| crystal | symmetry | case | theory | remark | result |
|---|---|---|---|---|---|
| Ti6Co7Al16 | Fm-3m | Zn substituting for Co (site 1 of 2), 1 in 7 | DFT-LDA | - | density of states N(E) averaged over approximately EF ± 0.4 eV 0.556 states/eV per atom |
| Sc2ZrCo3 | #123 | Sc-site Ta, 1 of 8 replaced | r2SCAN meta-GGA | - | unit cell dimension a 3.163 Å; length of lattice vector c 9.466 Å; mean dopant–neighbour distance over the 14 closest atoms 2.868 Å; volumetric strain based on volume per atom -0.661 % |
| Cs2NaFeCl6 | #139 | Cl-site Se, 1 of 18 replaced | HSE06 hybrid DFT | - | total spin moment ms of the cell 14 μB; highest spin magnetic moment among all atomic sites 4.196 μB |
| Sc2RhZn | Fm-3m | - | PET-MAD-S 1.6 (machine-learned potential) | - | average volume per atom 17.4 Å3/atom |
| CaYO2Cl | #12 | - | DFT (PBEsol) | without LO-TO splitting | maximum zone-center phonon frequency (no LO-TO splitting) 539 cm^-1 |
| Ni3Cu7 (010) surface | #12 | thickness t = 7.1 Å | DFT (PBEsol) | - | density of states N(E) averaged over approximately EF ± 0.2 eV 0.795 states/eV per atom |
| Li2TeF6 (10-11) surface | #162 | thickness t = 9.6 Å | DFT-LDA | - | electron affinity 3.42 eV |
| Fe3CoPd2Ni6 | #6 | Fe-site Mn (next to 9 Ni and 3 Pd), 1 of 6 replaced | DFT-LDA | - | density of states N(E) averaged over approximately EF ± 0.4 eV 0.866 states/eV per atom; spin polarization around the Fermi energy -46.84 %; total spin moment ms of the cell 29.68 μB; highest spin magnetic moment among all atomic sites 3.392 μB |
| ScSbSe | - | (110)-oriented slab, film thickness ~11 Å, plane indexed on the ordered lattice, In replacing the outermost Sc atoms | HSE06 hybrid DFT | - | computed VBM–CBM gap 0.00 eV |
| Sc2Rh3Ga (10-10) surface | #164 | thickness t = 3.8 Å | r2SCAN+SOC | - | density of states N(E) averaged over approximately EF ± 0.2 eV 0.435 states/eV per atom |
| Sn2Ge3Se2Te3 | #160 | - | DFT (PBEsol) | doubtful: the gap is so narrow that the bands may be inverted | conduction-band effective mass 0.13 m₀ |
| Ta3W2Mo | #10 | - | MACE-MPA-0 (machine-learned potential) | - | bulk elastic modulus 285 GPa |
| Ba2UCuO6 (100) surface | #87 | thickness t = 8.5 Å | DFT (PBEsol) | - | electron affinity 4.41 eV |
| Zr5TiZn6 | #65 | - | r2SCAN+rVV10 | - | density of states N(E) averaged over approximately EF ± 0.4 eV 0.477 states/eV per atom |
| CsC2N5 | #15 | - | DFT-LDA | doubtful | conduction-band effective mass 5.39 m₀ |
| TaIrCo (10-10) surface | #194 | thickness t = 3.7 Å | DFT (PBEsol) | - | specific surface energy 2.75 J/m2 |